{"compound": "Sn3Si8Ge", "space_group": "P31m", "method": "DFT (PBEsol)", "mixing enthalpy with respect to P3m1 SnGe3 and P3m1 SnSi3 [meV/atom]": 5.811}